Simulation summary

Task: estimate the r2SCAN result for the (110) surface plane of HfTiRe (space group #129) (slab: large).
Answer: adsorption energy E_ads of F at the r2SCAN level -2.644 eV